r2SCAN ΔSCF on HSE06 geometries predicts that an O atom (bonded to 1 H at 0.98 Å and 2 Al at 1.86 to 1.93 Å; bonded to the added H; 2.3 Å into the amorphous Al2O3 from the interface) at an O vacancy with added 2 H (charge +2; 1.0 Å into the amorphous Al2O3 from the interface) in a stack of Al₂O₃ film on the Si(001) substrate (remark: atoms' shifts narrowly missed their lab check; one small model of the interface; includes a wider rearrangement of the stack; the passivant doesn't stay bonded at the defect) has a core-level O 1s binding-energy shift (relative to the same atom without the defect) of 2.54 eV.
r2SCAN + harmonic transition-state theory gives a regular Si-N bond close to the interface between nitrided SiO₂ and polar-face 4H-SiC (0.3 Å into the amorphous SiO2 from interface 1, the Si face, (0001), of 4H-SiC against nitrided SiO2, total charge 0, reaction: Si-N + HF → Si-F + H-N) (remark: one path at one site in one model; an end point may not be fully relaxed; more than one step, with one saddle converged; only H's modes are counted, with one too many at the saddle; no tunnelling; not checked against measurements) a kinetic isotope effect on the reverse rate, hydrogen over deuterium (at 125 °C) of 1.0 and a kinetic isotope effect on the reverse rate, hydrogen over deuterium (at 400 °C) of 1.0.
PBEsol on rescaled r2SCAN geometries gives interstitial N paired with Mn substituting for Ru in ruthenium (Ru) (#194) (96-site supercell, pair distance 1.78 Å, no shared host neighbors, N coordinated to 3 Ru) (remark: not checked against measurements; the functionals find different magnetic states) a binding energy (positive if they attract) of 0.368 eV.
r2SCAN+rVV10 predicts that the reaction Si-CH3 + CH3OH → Si-OCH3 + CH4 of one molecule with one Si-CH3 bond in porous methylated silica glass (SiCOH) containing two CH3 groups per three Si (modeled by Si₂₇C₁₈O₄₅H₅₄) (one site picked for a low-lying TS, d(Si–C) = 1.84 Å, attacked Si bound to 3 O + 1 C, leaving C to 3 H + 1 Si, ∠Si–C–X = 110°, 111°, 111°) (remark: the glass is a bond-switching model) has a zero-point correction to the energy of the molecule beside the bond before it reacts (relative to the free gas and the empty glass) of 0.04 eV, a zero-point correction to the transition-state energy (relative to the free gas and the empty glass) of -0.07 eV and a zero-point correction to the reaction energy (from the free gas and the empty glass, with the by-product removed to the gas) of -0.02 eV.
r2SCAN+rVV10 predicts that wurtzite AlN with Ca on 8.33% of the cation sites and Ti on 8.33% of the cation sites ((0001) film at 0% biaxial strain, one quasi-random Al40Ca4Ti4N48 cell, lowest unconstrained path found for polarization reversal in 48 formula units) has a volume per cation site (at the transition state) of 22.28 Å³, a c/a ratio (at the transition state) of 1.600 and a calculated band gap (at the transition state) of 2.0 eV.
r2SCAN ΔSCF predicts that Hf on Y's site next to a vacancy of O in cubic Y2O3 (Ia-3) (charge -1, on the Y site with 6 O at 2.25 to 2.33 Å, atom: O with 3 Y at 2.25 to 2.28 Å and 1 Hf at 2.39 Å, 2.4 Å from the defect) (remark: such values missed their lab check) has a core-level O 1s binding-energy shift (relative to the perfect crystal) of -0.36 eV, an initial-state part of the O 1s shift (relative to the perfect crystal) of -0.16 eV and a final-state (screening) part of the O 1s shift (relative to the perfect crystal) of -0.20 eV.
GGA-PBEsol gives the band of the bend of OH bonded to Si (mixed with the Si-O stretch of OH bonded to Si; motion of the slab's own bonds; 2 modes per cell) at the reacting site before the step O-H* + HfBr4 → O-HfBr3* + HBr on hydroxylated α-cristobalite SiO₂(101) (single silanols, 4.9 OH/nm²) (1.6 nm² supercell) (remark: not checked against measurements) an infrared intensity (per cell, field normal to the surface) of 23 km/mol.
HSE06 on r2SCAN+rVV10 geometries gives B3-type GaN with cation-site occupancies of 8.33% Sr and 8.33% Si (fully relaxed Ga₄₀Sr₄Si₄N₄₈ supercell, one special quasi-random structure) (remark: not checked against measurements) a highest filled level relative to the wurtzite phase's (aligned at the anions) of 0.13 eV and a lowest empty level relative to the wurtzite phase's (aligned at the anions) of -0.12 eV.
GGA-PBEsol gives Bi diffusion along the coincidence interface of Rh(111) with O-terminated α-quartz SiO2(0001) (matched at 13:4 surface cells, rotated by 13.9°, SiO2 strained by -1.5% and -1.5%) (remark: the same calculation in r2SCAN missed its lab check; an idealized interface; metastable, as the host can rebuild around the defect; the defect probably lies lower away from the interface; may depend on the cell's width) a migration barrier of the Bi interstitial or interstitialcy (along [-101]) of 2.75 eV and a migration barrier of the Bi interstitial or interstitialcy (along [1-21]) of 2.75 eV.
r²SCAN gives cadmium on the zinc sublattice at the Te-core 30° Shockley partial dislocation in zinc telluride (ZnTe) (#216) (1/6⟨112⟩ Burgers vector, ⟨110⟩ line direction, (111) glide plane, lowest-energy core among those tried, defects 17.3 Å apart along the line) a distance from Cd to its nearest atom (at the core, charge 0) of 2.79 Å, a Löwdin charge of Cd (at the core, charge 0) of 1.18 e, a distance of its best site from the core's centre (charge 0) of 4.0 Å and an excess Voronoi volume of its best site in the clean core (charge 0) of 3.4 %.
CCSD(T)//ωB97X-D3(BJ) predicts that gaseous Al(OH2) (name: aquaaluminium) (remark: not checked against measurements; a structure keeps a stray imaginary mode; the neutral has a lower form; this method's vertical and adiabatic electronic energies are in an impossible order, so at least one is poor) has an adiabatic electron affinity (the anion is rearranged) of 2.84 eV.
r2SCAN+rVV10//rev-vdW-DF2 gives Al(CH₃)₃ on Al-terminated Al₃Ti(110) with 8.6 Br atoms per nm² preadsorbed (1.4 nm² surface supercell) (remark: the same calculation in rev-vdW-DF2 missed its lab check on clean surfaces; the surface itself rearranges; the layer rearranges into a lower form than its reference; an adsorbed state may be short-lived; it may split as it lands; the layer has a lower arrangement that the search missed; may include a further rebuilding of the surface; it binds differently on the clean surface) a change in adsorption energy from the clean surface (positive if weaker) of 0.61 eV.
r2SCAN ΔSCF predicts that an O atom (of a hydroxyl; neighbours In at 2.21 Å (which has 6 O), In at 2.24 Å (5 O), In at 2.37 Å (6 O); H at 0.992 Å; 0.99 Å from the defect) at interstitial H (charge +1; as a hydroxyl; nearest metals Ga at 2.5 Å, In at 2.6 Å, In at 2.6 Å, In at 2.9 Å and In at 3.1 Å) in In-Ga-Zn oxide (amorphous, 5:1:3 metal atomic ratio) (remark: a learned potential made the glass; without the cell's charged background, about 0.2 eV higher per unit of positive charge) has a core-level O 1s binding-energy shift (relative to its element's mean in the defect-free film) of 1.40 eV.
HSE predicts that the (V_O + H) complex near the interface of a HfO₂/SiO₂ stack on a Si(001) substrate (model 2) (distance from interface 1 0.0 Å, within Si, upper (001) face adjoining SiO₂) (remark: one site in one model) has a net spin moment (charge state +1) of 0.00 μB, a length of the H atom's shortest bond, to Si (charge state +1) of 1.675 Å and an intrinsic atomic orbital (IAO) charge of the H atom (charge state +1) of -0.17 e.
GGA-PBEsol predicts that randomly distributed Sn_Al substitutional defects in nickel monoaluminide (NiAl) (#221) (24% of Al sites, equivalent to 11.8 per 100 total lattice sites) has a root-mean-square displacement of the atoms from their lattice sites of 0.11 Å and a largest principal strain against the perfect crystal at equal volume (in any cell, uncertain by up to 2 points) of 0.5 %.
r²SCAN gives a Zn atom (with a share of the trapped electrons; neighbours O at 1.96, 2.03 and 2.06 Å; nearest metal Zn at 2.40 Å; 1.92 Å from the defect) at an O vacancy holding one H (charge -1; as H on metal; the missing O was bonded to 1 Ga and 3 Zn; nearest metals Zn at 1.8 Å, Zn at 1.9 Å, Zn at 1.9 Å, Ga at 2.3 Å and Zn at 3.2 Å) in amorphous Ga-Zn-O with Ga:Zn = 1:2 (remark: such values missed their lab check; a learned potential made the glass; metals trap two of the electrons, and in HSE06 such forms are almost never as stable as charge +1) a quadrupole coupling C_Q of ⁶⁷Zn of -18.0 MHz and a field-gradient asymmetry η of 0.76.
HSE06 on r2SCAN geometries predicts that an O atom (neighbours Zn at 1.97 Å (which has 4 O), In at 2.15 Å (4 O), In at 2.22 Å (6 O), In at 2.34 Å (6 O); 2.69 Å from the defect) at an O vacancy (charge +2; the missing O was bonded to 3 In; nearest metals In at 2.0 Å, In at 2.5 Å, In at 3.4 Å, In at 3.5 Å and In at 3.7 Å) in amorphous In-Zn oxide (In:Zn = 2:1) (remark: such values missed their lab check; a learned potential made the glass; the sign means little, as η is near 1) has a quadrupole coupling C_Q of ¹⁷O of -4.06 MHz and a field-gradient asymmetry η of 1.
r2SCAN on HSE06 geometries predicts that the (S_As–Ga_As) defect complex in cubic gallium arsenide (charge +1, spin 1, about Cs symmetry, nucleus: Ga with 1 Ga at 2.39 Å, 2 As at 2.47 Å and 1 S at 2.50 Å, 2.39 Å from the atom with the most spin) (remark: the ground state is unsure) has a net spin on the atom (in its Voronoi cell) of 0.010 electrons.
GGA-PBEsol gives Hf solute substituting for Au at the edge dislocation with Burgers vector 1/2⟨110⟩ in gold (Au) (#225) (slip vector 1/2⟨110⟩ on (111), line sense along ⟨112⟩, one defect per 10.0 Å of dislocation length) (remark: the same calculation in r2SCAN missed its lab check in other metals) a binding energy to the dislocation (positive if they attract) of 0.04 eV.
LC-ωPBE-D3(BJ)/SMD//B3LYP-D4 predicts that the aqueous cleavage of the Si-N bond of SiH(OH)2-NHSiH3 (a cluster model of silicon nitride) by H3PO4 with H3O⁺ (3 further explicit waters, etchant at 1 mol/L, its parts already together, associative path) (remark: this method missed its lab check; the change with temperature is unreliable; ωB97M-V's Si-N barriers are far below those from measured etch rates) has a log10 of the Eyring rate per bond in s⁻¹ (80 °C, 1 mol/L of preassociated etchant) of 8.7 and a log10 of the Eyring rate per bond in s⁻¹ (160 °C, 1 mol/L of preassociated etchant) of 7.6.
r²SCAN predicts that chlorine-doped rutile GeO₂ (P42/mnm), 1.04% O-site substitution, 7.5×10²⁰ cm⁻³ (non-SOC calculation, ordered array of neutral impurities, host at its undoped r2SCAN lattice constants) (remark: not checked against measurements) has a band velocity relative to the undoped band's (corrected for the array's band folding, at the Fermi surface) of 0.98, a spectral weight kept by the unfolded band (at the Fermi surface) of 97 %, a share of the band on Cl (at the Fermi surface) of 1.0 % and a share of the band on the replaced atom before doping (at the Fermi surface) of 0.5 %.
r2SCAN+rVV10 predicts that a 2-atom Ru cluster on TiN(111), with a full layer of NH in the places of the next N (remark: an idealized termination; this method missed its lab check; reactions weren't searched for, so a lower one may exist) has an energy of a form that breaks surface bonds, relative to the lowest intact form of -2.80 eV.
HSE predicts that Fe on Al's site in InAlP2 (P-4m2) (remark: this method missed its lab check on levels) has a zero phonon line (electron capture at charge 0) of 1.53 eV, a relaxation energy (electron capture at charge 0) of 0.15 eV, a mean phonon energy (electron capture at charge 0) of 39 meV, a lower bound on the Huang Rhys factor (electron capture at charge 0) of 3.7, a classical barrier to nonradiative capture (electron capture at charge 0) of 3.23 eV and an emission peak if radiative (electron capture at charge 0) of 1.38 eV.
HSE gives an O vacancy near the interface of SiO₂ on Si₀.₇₅Ge₀.₂₅(001) strained to Si (a-SiO₂ side, 4.2 Å from interface 1, site with 2 Si nearest neighbors) (remark: one site in one model) a net spin moment (charge state 0) of 0.00 μB and a shortest distance across the vacancy, Si-Si (charge state 0) of 2.42 Å.
ωB97M-V/C-PCM//B3LYP-D4 gives the wet-etch step in which aqueous H₃O⁺ cleaves the Si-Si bond of the Si cluster model SiH₂(OH)-SiH₃ by acid hydrolysis (microsolvated by 3 additional H2O, c(etchant) = 1 mol/L, direct path without an adduct) (remark: this method missed its lab check; probably too high, as the hydronium must stay beside the bond) a Gibbs energy of the reactant complex relative to the separated reactants (25 °C) of 34.4 kJ/mol, a Gibbs energy of the transition state relative to the separated reactants (Si-O forms, Si-Si breaks and 3 H transfers, 25 °C) of 170.6 kJ/mol and a Gibbs energy of the product complex relative to the separated reactants (25 °C) of -63.2 kJ/mol.
r²SCAN gives Ti substituting for Al at the coincidence interface of Al3Sc(111) with Ru(0001) (substituting on the most open Al site, one solute atom per 0.87 nm², matched at 3:13 surface cells, rotated by 16.1°, Ru strained by 2.7% and 2.7%) (remark: not checked against measurements; an idealized interface, with no sites tried inside the Ru) a segregation energy from a substitutional site in bulk Al3Sc (negative if bound) of 0.04 eV.
r²SCAN gives an O atom (bonded to 3 In and 1 Zn; 3.78 Å from the defect) at interstitial H (charge -1; as a hydroxyl; nearest metals In at 2.4 Å, In at 2.7 Å, In at 2.7 Å, In at 3.0 Å and Ga at 3.2 Å) in In-Ga-Zn oxide (amorphous, 3:1:1 metal atomic ratio) (remark: not checked against measurements; a learned potential made the glass; the structure isn't a minimum in HSE06; it may ionize in a larger cell; metals trap two of the electrons, and in HSE06 such forms are almost never as stable as charge +1; without the cell's charged background, about 0.2 eV higher per unit of positive charge; with the core hole its sign may differ) an initial-state O 1s binding-energy shift (relative to its element's mean in the defect-free film) of -0.11 eV and an initial-state O 1s binding-energy shift (relative to the same atom without the defect) of 0.00 eV.
LAK on r2SCAN geometries predicts that cubic BN (F-43m) doped with Se on 3.12% of the N sites (2.7×10²¹ cm⁻³) (non-SOC calculation, ordered array of neutral impurities, host at its undoped r2SCAN lattice constants) (remark: not checked against measurements) has a number of free electrons per dopant of 1.
RPBE//rev-vdW-DF2 gives the fragmentation of surface-bound Co(CO)₃(NO) into surface-bound Co(CO)₃ and NO on CoSi(100) with Co/Si termination and a pre-existing Si adlayer of 13.7 atoms nm⁻² (1.17 nm² surface supercell) (remark: the surface itself rearranges) an energy of the transition state relative to the gas-phase reactant of -0.12 eV.
binary-encounter-Bethe (BEB) theory on Hartree-Fock orbitals with an ωB97M-V threshold predicts that gaseous Ti(NH2)3 (name: triamidotitanium) (remark: not checked against measurements) has a total electron-impact ionization cross section at 8 eV of 0.106 Å², a total electron-impact ionization cross section at 10 eV of 0.266 Å², a total electron-impact ionization cross section at 12 eV of 0.934 Å², a total electron-impact ionization cross section at 15 eV of 2.18 Å², a total electron-impact ionization cross section at 20 eV of 4.61 Å² and a total electron-impact ionization cross section at 30 eV of 8.01 Å².
HSE06 + one-dimensional multiphonon theory gives a Se_O center in monoclinic zirconium dioxide (#14) (O site type: 3 × Zr at mean 2.09 Å, spin polarization 1 μB at q = +1 and 0 μB at q = 0) (remark: it has rearranged away from the named sites; one charge is never the lowest (negative U); the host also self-traps holes; from an extrapolated curve; such values missed their lab check badly, and real capture can be far faster) a direct multiphonon capture cross-section at 300 K (hole capture at charge 0) of 8.6e-20 cm², a direct multiphonon capture cross-section at 150 K (hole capture at charge 0) of 4.1e-20 cm², a direct multiphonon capture cross-section at 450 K (hole capture at charge 0) of 2.2e-19 cm², a direct multiphonon capture coefficient at 300 K (hole capture at charge 0) of 5.5e-13 cm³/s and an activation energy of the capture cross-section near 300 K (hole capture at charge 0) of 0.05 eV.
r2SCAN+rVV10 on r2SCAN geometries predicts that cleavage on the (11-20) plane of Ti (P63/mmc) (cut between atomic planes 1.47 Å apart) (remark: not checked against measurements; a lower magnetic state may have been missed; in r2SCAN the structure is unstable, or nearly so, even before it's strained; r2SCAN probably overstates the clean faces' magnetism) has a relaxed work of separation (both faces together, in the 1×1 cell) of 4.44 J/m² and a rigid work of separation (both faces together, unrelaxed) of 4.60 J/m².